[r²SCAN+rVV10] rhombohedral TlPrHgTe₃ [R3m, no. 160]: incompressibility = 36 GPa
[DFT (r2SCAN)] rhombohedral KCu₂Te₂ [R3m, no. 160], treated as non-magnetic: average volume per atom = 26 Å3/atom
[DFT-PBE] hexagonal YPt₂In [P6₃/mmc, no. 194]: formation energy per atom = -1.0 eV per atom
[r²SCAN+U] cubic KNi₂F₆ [Fm3̄m, no. 225]: calculated bandgap energy = 0.0 eV
[PBEsol+DMFT at 600 K with a fixed double counting, paramagnetic] Ti5Sn2Si [I4/mcm], double counting: fixed, kelvin: 600: DMFT bandgap E_g in the PM phase = 0.0 eV, DMFT quasiparticle mass enhancement m*/m_b = 1.3, γ_DMFT per f.u. = 17.0 mJ/(mol K²), largest screened local moment along one axis from paramagnetic DMFT = 0.2 μ_B, largest DMFT instantaneous on-site magnetic moment (z component) = 1.67 μ_B
[DFT (r2SCAN)] tetragonal PdV₄S₈ [I4̄m2, no. 119]: theoretical density = 4.10 g/cm^3, cohesion energy = 4.55 eV per atom, N(E_F) = 0.287 per eV per atom
[HSEsol] RbBiS2 [R-3m]: formation energy per atom = -0.8 eV per atom
[DFT-PBE] cubic NaLaSe₂ [Fd3̄m, no. 227]: average volume per atom = 29 Å3/atom